{"formula": "V₄InCuS₈", "sg": "I-4m2", "xc": "DFT-HSE06", "calculated VBM–CBM gap [eV]": 1.60}
{"formula": "PaLiNa₂S₄", "sg": "P2/m", "xc": "DFT-HSE06", "calculated VBM–CBM gap [eV]": 2.79}
{"formula": "CrMo₂Ta", "sg": "P4mm", "xc": "DFT-r2SCAN", "calculated VBM–CBM gap [eV]": 0.00}
{"formula": "Pt3Se4", "sg": "Fd-3m", "xc": "DFT-HSE06", "calculated VBM–CBM gap [eV]": 0.00}
{"formula": "RbPaTe2", "sg": "R-3m", "xc": "DFT-HSE06", "calculated VBM–CBM gap [eV]": 0.00}
{"formula": "CeNpO2Te", "sg": "I4mm", "xc": "DFT-HSE06", "calculated VBM–CBM gap [eV]": 2.29}
{"formula": "Np₃CrTl₃Se₈", "sg": "R-3m", "xc": "DFT-HSE06", "calculated VBM–CBM gap [eV]": 0.00}
{"formula": "RuAsP", "sg": "P2/m", "xc": "DFT-HSE06", "calculated VBM–CBM gap [eV]": 0.68, "experimental value": "RuAsP (phase not stated): optical gap 0.8 eV (298 K, approximate, sintered powder, diffuse reflectance)"}